Calculated properties

bare Ru(0001), reaction SiMe2Cl2 → SiC2H6* + Cl* + Cl* (SiMe2Cl2 = dichlorodimethylsilane), 1.01 nm² cell by optB88-vdW//r2SCAN+rVV10 (remark: not checked against measurements) → annealed-surface reaction energy, separated reactants to adsorbed products -2.75 eV
amorphous multicomponent oxide with In, Ga and Zn cations in a mole ratio of 2:3:1, In atom (neighbours O at 2.09, 2.12, 2.13, 2.21 and 2.48 Å; nearest metal Zn at 3.19 Å; 2.52 Å from the defect) at interstitial H (charge 0; as H on metal; nearest metals Zn at 1.8 Å, Ga at 2.2 Å, In at 2.5 Å, Ga at 3.2 Å and Ga at 3.4 Å) by HSE06 on r2SCAN geometries (remark: a learned potential made the glass; the structure isn't a minimum in HSE06; this form is never the stable one in HSE06) → s-projected atomic spin population (PAW sphere) -0.005 electrons, p contribution to the atom's net spin in its projector augmented-wave (PAW) sphere -0.005 electrons, on-site d spin population (PAW sphere) 0.000 electrons